{"formula": "ScBiSb2S6", "sg": "Cm", "xc": "DFT (LDA)", "remark": "doubtful: it includes the strain energy of another functional's geometry", "enthalpy of mixing ΔH_mix from the C2/m end members BiSbS₃ and ScSbS₃ [meV per atom]": 9.868}